DFT results

1. MgAl2Ta2O9 [Cc], (20-1) surface: DFT (r2SCAN) specific surface energy 1.5 J/m2